First-principles data

r2SCAN gives AsPt3Sr (P4mm) a strontium 4d density of states at the Fermi energy per eV per strontium atom of 0.32, a platinum 5d density of states at the Fermi energy per eV per platinum atom of 0.51, an arsenic 4s density of states at the Fermi energy per eV per arsenic atom of 0.065 and an arsenic 4p density of states at the Fermi energy per eV per arsenic atom of 0.54.
r2SCAN predicts that Ru2PdGa3 (P4/mmm) has a ruthenium 4d density of states at the Fermi energy per eV per ruthenium atom of 0.67, a palladium 4d density of states at the Fermi energy per eV per palladium atom of 0.17, a gallium 4s density of states at the Fermi energy per eV per gallium atom of 0.040 and a gallium 4p density of states at the Fermi energy per eV per gallium atom of 0.12.
r2SCAN gives HfVZn4 (F-43m) a hafnium 5d density of states at the Fermi energy per eV per hafnium atom of 0.57, a vanadium 3d density of states at the Fermi energy per eV per vanadium atom of 0.89 and a zinc 3d density of states at the Fermi energy per eV per zinc atom of 0.010.
r2SCAN predicts that IrRh2W (Cmcm) has a tungsten 5d density of states at the Fermi energy per eV per tungsten atom of 0.45, a rhodium 4d density of states at the Fermi energy per eV per rhodium atom of 0.73 and an iridium 5d density of states at the Fermi energy per eV per iridium atom of 0.67.
r2SCAN gives AlGa12Zn6 (R-3) a zinc 3d density of states at the Fermi energy per eV per zinc atom of 0.013, a gallium 4s density of states at the Fermi energy per eV per gallium atom of 0.096, a gallium 4p density of states at the Fermi energy per eV per gallium atom of 0.30 and an aluminum 3p density of states at the Fermi energy per eV per aluminum atom of 0.24.
r2SCAN gives V8W (I4/mmm) a vanadium 3d density of states at the Fermi energy per eV per vanadium atom of 1.21 and a tungsten 5d density of states at the Fermi energy per eV per tungsten atom of 0.55.
r2SCAN predicts that Zr3WMn8 (P1) has a zirconium 4d density of states at the Fermi energy per eV per zirconium atom of 0.85, a tungsten 5d density of states at the Fermi energy per eV per tungsten atom of 1.25 and a manganese 3d density of states at the Fermi energy per eV per manganese atom of 0.61.
r2SCAN predicts that Sr3MgPt3 (Cmcm) has a strontium 4d density of states at the Fermi energy per eV per strontium atom of 0.38 and a platinum 5d density of states at the Fermi energy per eV per platinum atom of 0.18.
r2SCAN gives InNi8Zn2 (C2/m) a nickel 3d density of states at the Fermi energy per eV per nickel atom of 0.89, a zinc 3d density of states at the Fermi energy per eV per zinc atom of 0.013, an indium 5s density of states at the Fermi energy per eV per indium atom of 0.052 and an indium 5p density of states at the Fermi energy per eV per indium atom of 0.24.
r2SCAN predicts that Ta4W5 (P-3m1) has a tantalum 5d density of states at the Fermi energy per eV per tantalum atom of 0.45 and a tungsten 5d density of states at the Fermi energy per eV per tungsten atom of 0.51.
r2SCAN gives Se4V3 (C2/m) a vanadium 3d density of states at the Fermi energy per eV per vanadium atom of 0.19 and a selenium 4p density of states at the Fermi energy per eV per selenium atom of 0.040.
r2SCAN gives AgF8Li2Zn (Cmmm) a silver 4d density of states at the Fermi energy per eV per silver atom of 0.58, a zinc 3d density of states at the Fermi energy per eV per zinc atom of 0.60 and a fluorine 2p density of states at the Fermi energy per eV per fluorine atom of 0.26.
r2SCAN predicts that MnNbTi2 (P4/mmm) has a titanium 3d density of states at the Fermi energy per eV per titanium atom of 0.58, a niobium 4d density of states at the Fermi energy per eV per niobium atom of 0.93 and a manganese 3d density of states at the Fermi energy per eV per manganese atom of 0.44.
r2SCAN predicts that Ca4LaPd5 (P4/mmm) has a calcium 3d density of states at the Fermi energy per eV per calcium atom of 0.23, a lanthanum 5d density of states at the Fermi energy per eV per lanthanum atom of 0.54, a lanthanum 4f density of states at the Fermi energy per eV per lanthanum atom of 0.066 and a palladium 4d density of states at the Fermi energy per eV per palladium atom of 0.11.
r2SCAN+rVV10 gives NiTiTe2 (Pmna) a nickel 3d density of states at the Fermi energy per eV per nickel atom of 0.17, a titanium 3d density of states at the Fermi energy per eV per titanium atom of 0.44, a tellurium 5s density of states at the Fermi energy per eV per tellurium atom of 0.006 and a tellurium 5p density of states at the Fermi energy per eV per tellurium atom of 0.13.
r2SCAN predicts that GaZn2 (Pnma) has a zinc 3d density of states at the Fermi energy per eV per zinc atom of 0.008, a gallium 4s density of states at the Fermi energy per eV per gallium atom of 0.064 and a gallium 4p density of states at the Fermi energy per eV per gallium atom of 0.35.
r2SCAN predicts that Ga8Mg2Zn3 (C2/m) has a zinc 3d density of states at the Fermi energy per eV per zinc atom of 0.010, a gallium 4s density of states at the Fermi energy per eV per gallium atom of 0.055 and a gallium 4p density of states at the Fermi energy per eV per gallium atom of 0.27.
r2SCAN predicts that TaNbIn (I4mm) has a tantalum 5d density of states at the Fermi energy per eV per tantalum atom of 0.79, a niobium 4d density of states at the Fermi energy per eV per niobium atom of 0.94, an indium 5s density of states at the Fermi energy per eV per indium atom of 0.024 and an indium 5p density of states at the Fermi energy per eV per indium atom of 0.14.
r2SCAN predicts that InPtSr2 (Amm2) has a strontium 4d density of states at the Fermi energy per eV per strontium atom of 0.53, a platinum 5d density of states at the Fermi energy per eV per platinum atom of 0.22, an indium 5s density of states at the Fermi energy per eV per indium atom of 0.038 and an indium 5p density of states at the Fermi energy per eV per indium atom of 0.77.
r2SCAN predicts that MgIn2 (C2/m) has an indium 5s density of states at the Fermi energy per eV per indium atom of 0.14 and an indium 5p density of states at the Fermi energy per eV per indium atom of 0.38.
r2SCAN gives Ti4AlAsN2 (P-6m2) a titanium 3d density of states at the Fermi energy per eV per titanium atom of 0.75, an aluminum 3p density of states at the Fermi energy per eV per aluminum atom of 0.16, an arsenic 4s density of states at the Fermi energy per eV per arsenic atom of 0.002, an arsenic 4p density of states at the Fermi energy per eV per arsenic atom of 0.12 and a nitrogen 2p density of states at the Fermi energy per eV per nitrogen atom of 0.034.
r2SCAN+rVV10 gives BaSe3Y2 (P-3m1) a barium 5d density of states at the Fermi energy per eV per barium atom of 0.61, an yttrium 4d density of states at the Fermi energy per eV per yttrium atom of 0.70 and a selenium 4p density of states at the Fermi energy per eV per selenium atom of 0.059.
r2SCAN gives ordered BaSn1.5Ge0.5 (Pmm2) a barium 5d density of states at the Fermi energy per eV per barium atom of 0.37, a tin 5s density of states at the Fermi energy per eV per tin atom of 0.089, a tin 5p density of states at the Fermi energy per eV per tin atom of 0.35, a germanium 4s density of states at the Fermi energy per eV per germanium atom of 0.10 and a germanium 4p density of states at the Fermi energy per eV per germanium atom of 0.35.
r2SCAN predicts that CHfNbSn (P63mc) has a hafnium 5d density of states at the Fermi energy per eV per hafnium atom of 0.55, a niobium 4d density of states at the Fermi energy per eV per niobium atom of 1.30, a tin 5s density of states at the Fermi energy per eV per tin atom of 0.042, a tin 5p density of states at the Fermi energy per eV per tin atom of 0.23 and a carbon 2p density of states at the Fermi energy per eV per carbon atom of 0.083.